Computed values

crystal	space group	case	method	remark	result	experimental value
4H-SiC	P63mc, #186	(10-10) surface, 5.4 Å slab, dangling bonds saturated with H	PBE0@PBE	-	ionization energy 6.09 eV	-
ScGaAlN3	P3m1, #156	(11-20) surface, 4.8-Å-thick slab	r²SCAN	-	E_vac − E_CBM 2.87 eV	-
ordered AlAs0.5Sb0.5	R3m, #160	neutral hydrogen interstitial (H_i), supercell size: 28 atoms, reference: pure elements	r²SCAN+rVV10	doubtful: it includes the strain energy of another functional's geometry	E_f 1.48 eV	-
AlB2P2As	Imm2, #44	-	PET-OMat-S+D3(BJ) (machine-learned potential)	-	wavenumber of the lowest-lying optical phonon at the Brillouin zone centre (negative if imaginary) 130.6 cm-1	-
Mg3Cd3Zn6Se8S4	Cm, #8	-	GGA-PBEsol	-	mean nearest-neighbour (NN) distance of sulfur for a coordination number of 4 2.410 Å; mean nearest-neighbour (NN) distance of selenium for a coordination number of 4 2.524 Å	-
Li2VAlO4	Pmmn, #59	(1 0 0) surface, 10.1-Å-thick slab	HSE	-	net magnetic moment μ 0.25 Bohr magnetons per atom	-
A15 Nb3Al	Pm-3n	-	DFT-LDA	doubtful: the average over energy may be far from the value at the Fermi level itself, and can even change the other way	N(E) within ~0.4 eV of EF 1.318 states/eV per atom	-
Hf2Ta3C5	Immm, #71	(0 1 0) surface, 6.8-Å-thick slab	WC	doubtful: it includes the strain energy of another functional's geometry	specific surface energy 1.85 J m-2	-
CSi3	R3m	-	Tersoff (force field)	-	average volume per atom 14.4 Å³/atom	-
AgCuNiSn	F-43m, #216	antimony substitutional on tin (SbSn), 1 out of 8	GGA-PBEsol	-	N(E) within ~0.4 eV of EF 0.400 states/eV per atom	-
ordered Hg0.5Cd0.5Te	I-42d, #122	-	GGA-PBEsol	-	average volume per atom 34.3 Å³/atom	-
Sb2GaP2As	Cm, #8	2D form, 2 monolayers	PBE+D3(BJ)	-	cleaving energy 0.51 J m-2	-
In3GaAl2As6	P3m1	-	revPBE+D3(BJ)	-	calculated E_LUMO − E_HOMO 0.129 eV	-
SnGe6Pb	P3m1, #156	gallium substitutional on germanium (GaGe) (site 4 of 6), 1 out of 24	GGA-PBEsol	doubtful: it includes the strain energy of another functional's geometry	substitution energy E_sub -0.23 eV	-
rhombohedral Bi2Se3	-	2D form, 2 monolayers	PBEsol+D3(BJ)	-	ionization energy 5.43 eV	-
AlAs	-	(1 1 0) surface, 6.1-Å-thick slab	HSE	-	calculated band gap Eg 0.91 eV	bulk AlAs (F-43m): band gap = 2.16 eV (298 K)